Crystal	Symmetry	System	Functional	Longest center-to-vertex distance in the Te coordination polyhedron [Å]	Average transverse strain [%]
BiSbSTe2	Cm, No. 8	-2% uniaxial strain parallel to [010]	r²SCAN+D3(BJ)	3.172	0.663